r2SCAN meta-GGA run on amorphous InGaZnO4 of low density (5.24 g/cm³), O atom (bonded to 1 In, 1 Ga and 1 Zn; 3.57 Å from the defect) at interstitial H (charge -1; as a hydroxyl; nearest metals Zn at 2.3 Å, Zn at 2.6 Å, In at 2.9 Å, In at 3.0 Å and In at 3.3 Å) (remark: not checked against measurements; a learned potential made the glass; metals trap two of the electrons, and in HSE06 such forms are almost never as stable as charge +1; without the cell's charged background, about 0.2 eV higher per unit of positive charge; with the core hole its sign may differ) finished: initial-state oxygen 1s core-electron binding energy minus its mean value in the film without defects = 0.43 eV, initial-state O 1s core-level shift (CLS) from the same atom's binding energy in the pristine structure = -0.21 eV